DFT results

According to r2SCAN+rVV10, Ba₂Ca(O₂)₃ (space group C2/c) has a magnetic moment of 0.00 μB/atom.
At the GGA-PBEsol level, ⅔ F + ⅓ As on Ge(111) at +3% strain (remark: counted from the hydrogen-terminated face) shows an added surface stress of 0.216 N/m.
According to r2SCAN, GeO2, doped with 10^15 cm⁻³ Ga, grown at 1300 °C with anion share 1 and 10^0 bar of hydrogen, annealed at 1000 °C (remark: hydrogen from H2 or its compound with the anion, whichever gives it the lower chemical potential; an upper limit) has a log10 of the compensating charge per cm³ of 12.
At the r²SCAN level, Co2Ni3Al4 (space group C2/m) shows a density of 6.36 g/cm³, an energy above competing phases of 17 meV/atom, a cohesive energy of 4.75 eV/atom and a states at Fermi level of 0.38 per eV per atom.
At the GGA-PBE level, LuGa (space group Cmcm) shows a volume of 22.4 Å³/atom.
According to r2SCAN+rVV10, UTaO₅F (space group P-1) has a magnetic moment of 0.00 μB/atom.
According to HSE (32% exact exchange), Sn in Al20Ga28N48 at +2% strain has an energy over the unstrained binaries of 15 meV per cation.
At the r²SCAN level, Ni3GaTe2 (space group P63/mmc) shows a density of 7.41 g/cm³, an energy above competing phases of -25 meV/atom, a cohesive energy of 3.86 eV/atom and a states at Fermi level of 0.61 per eV per atom.
At the r²SCAN level, NdNiBN (space group P4/nmm) (remark: 4f moments left out) shows a magnetic moment of 0.00 μB/atom.
According to GGA-PBE, a +1.5%-strained surface of H₃CO–Si–O–Si–Cl dimers has a strain and crowding energy of -0.01 eV per dimer.
According to r²SCAN, AcGaGe (space group I-4m2) has a magnetic moment of 0.00 μB/atom.
According to r²SCAN, Gd3Y2Pt2Pb (space group Fmm2) has a formation energy of -0.93 eV/atom.
According to r²SCAN, BaNpO3 (space group Pm-3m) has a density of 8.05 g/cm³.
At the GGA-PBE level, the (0001) face of Y₅Pb₃ (space group P6₃/mcm) (alt. termination) shows a surface energy of 0.98 J/m2.
According to r²SCAN, MgRh₂Ge (space group I4/mmm) has a calculated band gap of 0.00 eV.
According to r²SCAN, Ag3TaS4 (space group P-43m) has a calculated band gap of 1.06 eV.